Computed values

The reaction [C2H2N3]* + HfCp(NMe2)3 → NMe2* + [C2H2N3]Hf(C5H5)(NMe2)2 (HfCp(NMe2)3 = (cyclopentadienyl)tris(dimethylamido)hafnium) at a full inhibitor layer of 1,2,4-triazole (bound by triazole + NH2* → C2H2N3* + NH3; 3.4 per nm²), less one molecule per cell, on NH2/NH-terminated amorphous Si3N4 (4.3 NH2/nm², 4.3 NH/nm²) (1.16 nm² cell) was studied in rev-vdW-DF2//r2SCAN+rVV10 (remark: not checked against measurements; a lower path may exist; its edge-sharing tetrahedra may be unusually reactive; one patch of a glass that a learned potential made; the slab has a lower form), where its transition-state energy (relative to the separated reactants) equals 1.21 eV and its activation barrier (from the adsorbed state) equals 2.27 eV. The reaction O-H* + Ru(tmm)(CO)3 → O-Ru(CO)3(tmm·H)* (Ru(tmm)(CO)3 = tricarbonyl(trimethylenemethane)ruthenium) at a full inhibitor layer of HCOOH (bound by HCOOH + OH* → CHO2* + H2O; 4.1 per nm²), less one molecule per cell, on amorphous SiO2 with 4.1 OH/nm² (1.45 nm² cell) was studied in ωB97M-V//r2SCAN+rVV10 (remark: not checked against measurements; one patch of a glass that a learned potential made; the slab has a lower form), where its transition-state energy (relative to the separated reactants) equals 0.68 eV, its activation barrier (from the adsorbed state) equals 1.32 eV, its shift of the transition-state energy by the inhibitor (inhibited less uninhibited surface, each at its best site) equals 0.55 eV and its reaction energy (from the separated reactants to the adsorbed products) equals -0.32 eV. Within r2SCAN+rVV10, the reaction MoCl5 → MoCl4* + Cl* at a full inhibitor layer of benzaldehyde (bound by benzaldehyde → C7H5O* + ½ H2; 2.0 per nm²), less one molecule per cell, on bare W(110) (1.48 nm² cell) (remark: not checked against measurements) is found to have a transition-state energy (relative to the separated reactants) of -6.40 eV, an activation barrier (from the adsorbed state) of 0.35 eV, a shift of the transition-state energy by the inhibitor (inhibited less uninhibited surface, each at its best site) of 0.36 eV and a reaction energy (from the separated reactants to the adsorbed products) of -6.71 eV. Within r2SCAN+rVV10, the reaction Mo(CO)6 → Mo(CO)5* + CO at a full inhibitor layer of butyl(dimethylamino)dimethylsilane (bound by SiMe2(nBu)(NMe2) + H* → SiC6H15* + C2H7N; 2.7 per nm²) on amorphous Al2O3 with 7.2 OH per nm² (1.11 nm² cell) (remark: not checked against measurements; from a constrained structure, not a true saddle; one patch of a glass that a learned potential made; the slab has a lower form) is found to have a transition-state energy (relative to the separated reactants) of 5.24 eV and an activation barrier (from the adsorbed state) of 5.72 eV. The reaction [C4H7O]* + MoO2Cl2 → Cl* + [C4H7O]MoO2Cl* at a full inhibitor layer of butanal (bound by butanal → C4H7O* + ½ H2; 5.6 per nm²) on clean (100)-oriented TiN surface (1.78 nm² cell) was studied in optB88-vdW//r2SCAN+rVV10 (remark: not checked against measurements; the top may be a constrained point on the way into the layer), where its transition-state energy (relative to the separated reactants) equals 0.40 eV. The reaction Hf(OtBu)4 → C16H35HfO4* + H* (by C-H scission; Hf(OtBu)4 = tetrakis(tert-butoxo)hafnium) at a full inhibitor layer of butylphosphonic acid (bound by BuPO3H2 → PC4H10O3* + ½ H2; 5.7 per nm²), less one molecule per cell, on clean Ru(0001) (1.57 nm² cell) was studied in optB88-vdW//r2SCAN+rVV10 (remark: not checked against measurements; from a constrained structure, not a true saddle; the reference layer relaxed to a lower form), where its transition-state energy (relative to the separated reactants) equals 2.97 eV, its activation barrier (from the adsorbed state) equals 4.18 eV and its shift of the transition-state energy by the inhibitor (inhibited less uninhibited surface, each at its best site) equals 4.69 eV. The reaction Hf-O + H2 → Hf-H + H-O of one molecule with one Hf-O bond in vitreous HfO2 (lowest found in a search over such bonds) was studied in r2SCAN+rVV10 (remark: barely checked against measurements; a learned potential made the glass; probably about 0.2 eV too low, to judge by coupled cluster on molecules; the search is unsure in glasses with a metal; the attacked bond doesn't fully break; a higher saddle may lie on the way), where its transition-state energy (relative to the free gas and the empty glass) equals 0.60 eV. The reaction HfCl4 → HfCl3* + Cl* at a full inhibitor layer of butanethiol (bound by BuSH → C4H9S* + ½ H2; 6.1 per nm²) on clean Cu(111) (1.48 nm² cell) was studied in r2SCAN+rVV10 (remark: not checked against measurements; a higher saddle may lie on the way; an inhibitor lifts off the surface, over an unknown barrier; includes a rearrangement of the surface; the inhibitors move aside, over an unknown barrier), where its transition-state energy (relative to the separated reactants) equals 1.85 eV, its activation barrier (from the adsorbed state) equals 2.15 eV and its shift of the transition-state energy by the inhibitor (inhibited less uninhibited surface, each at its best site) equals 2.96 eV.